First-principles data

GAM predicts that tetragonal PbMgP₂ [I4̄2d, tetragonal] (+1.6% uniaxial strain along [001]) has a hole mass (harmonic mean over directions) of 0.228 m_e, a median energy of the optical transitions of 2.797 eV, an energy relative to the unstrained cell of 0.989 meV/atom and a uniaxial stress, positive in tension of 0.772 GPa. DFT-PBEsol gives tetragonal GaAlCo₂Fe₂Ti₂ [P4̄m2, tetragonal] (on the lattice of Ti2Fe2Ir2AlGa) an elastic constant C33 of 263.8 GPa, an elastic constant C44 of 97.44 GPa, a Poisson's ratio (Hill average) of 0.207, a longitudinal speed of sound in a polycrystal of 6.249 km/s, a transverse speed of sound in a polycrystal of 3.798 km/s and an elastic Debye temperature of 531.5 K.